Li6S2Se [I4/mmm] by DFT (r2SCAN) -> minimum optical phonon frequency ω_min at the Γ point (imaginary modes negative) 122.0 cm^-1
Ge4PbC3 [P3m1, trigonal], at the lattice parameters of Ge4SnC3 by DFT (LDA) -> minimum optical phonon frequency ω_min at the Γ point (imaginary modes negative) 57.18 cm^-1
Ni3Zn3Si [R-3m] by DFT-PBEsol -> minimum optical phonon frequency ω_min at the Γ point (imaginary modes negative) 72.13 cm^-1, phonon-limited basal-plane resistivity at 300 K 20.36 uOhm cm, phonon resistivity ρph parallel to c at T = 300 K 17.04 uOhm cm, EPC constant λ 0.431, mean free path of electrons at 300 K 5.532 nm
ScSbS2 [P1] by DFT-PBEsol -> minimum optical phonon frequency ω_min at the Γ point (imaginary modes negative) 48.91 cm^-1